Simulation summary

GaF(OH)₂(g) dissociating to GaF(OH)(g) and OH(g) / CCSD(T)//ωB97X-D3(BJ) (remark: not checked against measurements) / bond dissociation energy at 0 K: 4.41 eV
clean Si(001)-2×1, reaction AsH3(g) → AsH2* + H* (dissociative adsorption) at the two atoms of one dimer (bare Si and bare Si), 2.36 nm² cell / r²SCAN+rVV10 (remark: not checked against measurements) / adsorption energy before reaction (negative if bound): -1.01 eV / reaction energy (from the separated reactants to the product): -2.53 eV